DFT results

Cd2BeS2Se (space group Imm2, orthorhombic) by PET-MAD-S 1.6 (machine-learned potential) => atomic volume 22 Å³/atom
Ta3W2Al5 (space group P4/mmm, tetragonal) by MACE-MPA-0 (machine-learned potential) => atomic volume 16 Å³/atom
Cd2AsI (space group P-6m2, hexagonal), at 0.5 GPa by r2SCAN => atomic volume 27 Å³/atom
ordered W0.75Mo0.25Se3 (space group P4, tetragonal) by PBEsol => atomic volume 28 Å³/atom
Au2WS4 (space group P-42m), -1.5% uniaxial strain along [110] by PET-OMat-S+D3(BJ) (machine-learned potential) => atomic volume 24 Å³/atom
SnGeSeTe (space group Pm) by rev-vdW-DF2 => atomic volume 28 Å³/atom
Cd3Be3SSe5 (space group P3m1) by PBE+D3 => atomic volume 22 Å³/atom
MnFeNi6 (space group Fm-3m) by PET-OMat-S (machine-learned potential) => atomic volume 11 Å³/atom
BaSrHfTiO6 (space group P4/nmm, tetragonal), -2.25% biaxial strain in the (001) plane by CHGNet 0.3.0 (machine-learned potential) => atomic volume 13 Å³/atom
Hf2ZrTiO8 (space group P2, monoclinic), +0.8% uniaxial strain along [001] by PBE => atomic volume 14 Å³/atom
ordered Cd0.5Zn0.5Se (space group P3m1, trigonal), +0.5% biaxial strain in the (0001) plane by PBEsol => atomic volume 25 Å³/atom
HgMgSeTe (space group R3m) by MACE-MPA-0 (machine-learned potential) => atomic volume 26 Å³/atom